DFT results

- electron-impact dissociative attachment of ZnHF gas forming ZnF and H⁻: r2SCAN-D4//ωB97X-D3(BJ) (remark: not checked against measurements) thermodynamic threshold energy at 0 K 2.73 eV
- amorphous 2:2:1 indium-gallium-zinc oxide, In atom (with a share of the trapped electrons; neighbours O at 2.06, 2.13 and 2.32 Å; nearest metal In at 2.83 Å; 2.84 Å from the defect) at interstitial H (charge -1; as a hydroxyl; nearest metals Ga at 2.4 Å, Zn at 2.4 Å, Ga at 2.6 Å, In at 2.8 Å and Zn at 2.9 Å): HSE06 ΔSCF on r2SCAN geometries (remark: not checked against measurements; a learned potential made the glass; it may ionize in a larger cell; metals trap two of the electrons, and in HSE06 such forms are almost never as stable as charge +1; without the cell's charged background, about 0.2 eV higher per unit of positive charge) ΔBE(In 3d) relative to the In mean in the defect-free film -0.58 eV
- dissociation of Al(acac)* into Al* and acac* on Ru(10-15), acac: acetylacetonate: rev-vdW-DF2 (remark: this method missed its lab check; the barrier may be too low, as DFT didn't follow the whole path) forward activation barrier from the adsorbed reactant 1.11 eV
- Pmmn Cu3Al(100) under a thin melt-quenched TiN layer, layer of 43 atoms per nm², mean of 2 samples, 92 Å² surface cell, with the a axis shorter than b: r2SCAN (remark: a learned potential made the layer) avg. Al-N bond length, deposit–substrate 2.03 Å, avg. Al-Ti bond length, deposit–substrate 2.98 Å, avg. Cu-N bond length, deposit–substrate 2.19 Å, avg. Cu-Ti bond length, deposit–substrate 2.85 Å
- gaseous Al(CH3CH(CH2)CH3)2(EtCp), 10 Pa mixed with 100 Pa of N2: unimolecular rate theory on r2SCAN-D4//PBE0-D3(BJ) (remark: the same calculation in ωB97M-V missed its lab check on main-group rates) log10 of the total unimolecular decomposition rate constant in s⁻¹ at 100 °C, one-step channels -3.9, log10 of the total unimolecular decomposition rate constant in s⁻¹ at 200 °C, one-step channels -0.3, log10 of the total unimolecular decomposition rate constant in s⁻¹ at 300 °C, one-step channels 2.1, log10 of the total unimolecular decomposition rate constant in s⁻¹ at 400 °C, one-step channels 3.8, temperature at which the total single-step unimolecular decomposition rate constant reaches 0.01 s⁻¹ 145 °C
- pristine Ir(111), surface Ir atom (bonded to 9 Ir, and to N of the adsorbate; 0.1 Å above the adsorbate-free surface's top heavy atom; one of 2 alike) beside the adsorbed product of the step SiMe3* → SiMe2* + Me* (earlier: SiMe3(NMe2) dissociates at its bond to NMe2), adsorbed at an areal density of 0.98/nm²: r2SCAN ΔSCF on r2SCAN+rVV10 geometries (remark: its lab check passed, but had no case like this; the product may have lower forms) Ir 4f7/2 XPS peak position on a Fermi-referenced binding-energy scale calibrated with one measured line 60.58 eV, Ir 4f7/2 CLS relative to the substrate component -0.23 eV, Ir 4f7/2 XPS shift due to initial-state effects, measured from the substrate's own peak -0.30 eV, final-state term of ΔE_B(Ir 4f7/2) relative to the substrate peak 0.07 eV
- hydroxylated monoclinic HfO2(-111) surface (2.3 terminal OH/nm², 2.3 bridging OH/nm²), Hf atom (in C6H17HfN2O; bonded to 2 N and O, and to 2 O of the surface) of the adsorbed product of the step O-Hf(NEtMe)3* + H2O → O-Hf(NEtMe)2(OH)* + HNEtMe (earlier: Hf(NEtMe)4 binds at O-H and loses NEtMe as HNEtMe), adsorbed at an areal density of 0.76/nm²: r2SCAN ΔSCF on r2SCAN+rVV10 geometries (remark: its lab check passed, but had no case like this; the product may have lower forms; less sure for a transition metal in a compound) Hf 4f7/2 CLS relative to the substrate component -0.52 eV, Hf 4f7/2 XPS shift due to initial-state effects, measured from the substrate's own peak -0.65 eV, final-state term of ΔE_B(Hf 4f7/2) relative to the substrate peak 0.13 eV
- the gas-phase dissociative electron attachment e⁻ + SiCl(OH) → Si(OH)⁻ + Cl: PBE0-D3(BJ)//ωB97X-D3(BJ) (remark: not checked against measurements) thermodynamic threshold energy at 0 K 4.08 eV
- P4mm BaTiO3(001) ferroelectric capacitor with SrO-terminated SrMoO3(001) top and bottom electrodes in short circuit, 17 cation planes thick, ending in TiO2, cubic perovskite SrMoO3 strained to fit the film, abrupt single-domain model, planes counted from the interface that the polarization points away from: r2SCAN+rVV10 (remark: not checked against measurements) average cation Bader charge in cation layer 1 2.29 e, average cation Bader charge in cation layer 2 1.56 e, average cation Bader charge in cation layer 3 2.30 e, average cation Bader charge in cation layer 4 1.56 e, average cation Bader charge in cation layer 5 2.30 e, average cation Bader charge in cation layer 6 1.56 e
- clean tungsten (110) versus OH-terminated amorphous SiO2 (4.1 OH/nm²), initial uptake of (cyclopentadienyl)tris(dimethylamido)hafnium after the inhibitor pyrrole (100 Pa; a full layer wherever it stays), precursor pressure of 10 Pa: transition-state theory on rev-vdW-DF2//r2SCAN+rVV10 (no better than guessing on published processes) (remark: this method missed its lab check on sticking probabilities; first steps on ideal surfaces, not a film's selectivity; one patch of a glass that a learned potential made; the slab has a lower form; this approach missed its lab check on selectivity; uptake on SiO2 is rough; uptake on W(110) is rough) log10 of the uptake rate ratio of W(110) to SiO2 at 150 °C -17.5, log10 of the uptake rate ratio of W(110) to SiO2 at 250 °C -16.2, log10 of the uptake rate ratio of W(110) to SiO2 at 350 °C -15.3
- quartz (SiO2) (space group P3221, No. 154), nearest-neighbor C(O)–Ge(Si) pair, charge 0, spin 1, about C1 symmetry, nucleus: Ge with 3 O at 1.73 to 1.74 Å and 1 C at 1.85 Å, part of the defect, 1.85 Å from the atom with the most spin: r2SCAN on HSE06 geometries ⁷³Ge quadrupolar coupling constant 38.9 MHz, integrated spin magnetization in the atom's Voronoi volume 0.028 electrons
- a-GaZnO (Ga:Zn = 1:1), O atom (bonded to 2 Ga and 1 Zn; 2.66 Å from the defect) at an O vacancy holding two H (charge +2; as one H on metal and a hydroxyl; the missing O was bonded to 2 Ga and 2 Zn; nearest metals Ga at 1.8 Å, Zn at 2.6 Å, Zn at 2.9 Å, Ga at 3.0 Å and Zn at 3.1 Å): LAK on r2SCAN geometries (remark: such values missed their lab check; a learned potential made the glass) ¹⁷O quadrupole coupling constant (C_Q) 5.78 MHz
- amorphous 10:1:1 indium-gallium-zinc oxide, In atom (neighbours O at 2.08, 2.10, 2.19, 2.19 and 2.20 Å; nearest metal Ga at 3.08 Å; 1.92 Å from the defect) at an O vacancy (charge +2; the missing O was bonded to 3 In; nearest metals In at 1.9 Å, In at 2.2 Å, In at 2.6 Å, In at 3.5 Å and In at 3.7 Å): HSE06 ΔSCF on r2SCAN geometries (remark: not checked against measurements; a learned potential made the glass; the structure isn't a minimum in HSE06; includes a lasting rearrangement of the glass; without the cell's charged background, about 0.2 eV higher per unit of positive charge) ΔBE(In 3d) relative to the In mean in the defect-free film 0.20 eV
- beta-Si3N4 (space group P63/m, No. 176), vanadium on the Si site, M_tot = 2 μ_B at q = -1, M_tot = 3 μ_B at q = -2: DD-r2SCAN (remark: such values missed their lab check) emission bandwidth at 0 K for hole capture by a center of charge -2 0.60 eV
- bixbyite In2O3 (space group Ia-3, No. 206), nearest-neighbor Ge(In)–F(i) pair, 0 charge state, on the 6-fold coordinated In site (In–O = 2.18 Å): r2SCAN Bader charge of one O atom 0.8 Å from the defect center -1.29 e, Bader charge of one In atom 2.0 Å from the defect center 1.99 e, Bader charge of one O atom 2.3 Å from the defect center -1.29 e, Bader charge of one In atom 2.4 Å from the defect center 2.00 e, average net Bader charge of 2 oxygen atoms at a distance of 2.7 Å from the defect centre -1.29 e, Bader charge of one O atom 2.8 Å from the defect center -1.28 e
- transition state for gas-phase oxidative addition of N2H4 to Ru(CO)3 to give Ru(NH2)2(CO)3, singlet reaction channel: ωB97X-D3(BJ) (remark: spin-contaminated) imaginary-mode wavenumber (magnitude) 1236 cm^-1, Hirshfeld group charge Q of the atoms originating from the first reactant -0.09 e, magnitude of the net spin population on the first reactant's atoms 0.41
- Mo(110), with half a layer of O in threefold hollows (2×1), surface Mo atom (bonded to 2 O and 10 Mo, and to N of the adsorbate; 1.0 Å below the adsorbate-free surface's top heavy atom) beside intact adsorbed SiMe2(NMe2)2, coverage 0.89 per nm²: RPBE ΔSCF on r2SCAN+rVV10 geometries (remark: its lab check passed, but had no case like this) Mo 3d5/2 XPS peak position on a Fermi-referenced binding-energy scale calibrated with one measured line 228.32 eV, Mo 3d5/2 CLS relative to the substrate component 0.42 eV
- Mg-doped polar orthorhombic HfO2 (Pca2₁) with Mg on 6.25% of cation sites and charge-compensating vacancies on 3.12% of O sites, zero stress, one Hf30Mg2O62 special quasirandom structure (SQS): LDA (remark: not checked against measurements) bulk modulus (Voigt–Reuss–Hill average) 225 GPa, shear modulus (Voigt–Reuss–Hill average) 104 GPa
- amorphous form of InGaZnO4, O atom (bonded to 3 Ga; to 1 In and 3 Ga without the defect; 2.79 Å from the defect) at an O vacancy (charge +2; the missing O was bonded to 1 In, 1 Ga and 1 Zn; nearest metals Ga at 2.3 Å, In at 2.5 Å, Zn at 2.7 Å, Ga at 2.7 Å and Ga at 3.2 Å): LAK on r2SCAN geometries (remark: such values missed their lab check; a learned potential made the glass) ¹⁷O quadrupole coupling constant (C_Q) 3.55 MHz
- Rh + Ag system (two neutral atoms in free space), energetically lowest electronic state obtained: scalar-relativistic r2SCAN energy of the next electron configuration found above the lowest at 1.6 Å separation 0.22 eV, energy of the next electron configuration found above the lowest at 1.8 Å separation 0.07 eV, energy of the next electron configuration found above the lowest at 2 Å separation 0.15 eV, energy of the next electron configuration found above the lowest at 2.2 Å separation 0.17 eV, energy of the next electron configuration found above the lowest at 2.4 Å separation 0.16 eV
- fluorinated α-Al2O3(0001), θ(F) = 10.2 nm⁻², ligand transfer F* + Si(CH3)4 → CH3* + SiF(CH3)3, which hands CH3 to a top Al atom (originally bonded to 2 O and 2 F), periodic surface cell, 1.37 nm² in area: RPBE//r2SCAN+rVV10 (remark: r2SCAN+rVV10 missed its lab check on barriers; a higher saddle may lie on the way; the starting site has a lower form) activation energy from the adsorbed state 1.35 eV, transition state energy with respect to the separated reactants 1.75 eV, reverse barrier from the adsorbed products 1.24 eV, overall barrier including desorption (largest rise from any state to a later one) 1.75 eV
- MoCl5 adsorbed on hydroxylated anatase TiO2(001), with 4.7 terminal OH per nm², coverage 0.78 per nm², intact: RPBE-D3//r2SCAN+rVV10 (remark: not checked against measurements; the real surface's reconstruction is left out) adsorption energy (negative if bound) -1.24 eV
- Si + Sn system (two neutral atoms in free space), lowest-lying state found, central collision (b = 0), energy in the centre-of-mass frame: scalar-relativistic r2SCAN (remark: not checked against measurements) closest-approach distance at 1000 eV 0.549 Å, closest-approach distance at 3000 eV 0.3713 Å
- the reaction CCHCHCHC* → CHCHCHC* + C* on Rh(111): r2SCAN+rVV10//rev-vdW-DF2 (remark: the same calculation in rev-vdW-DF2 missed its lab check; the slab's lower magnetic state isn't used) forward activation barrier from the adsorbed reactant 1.68 eV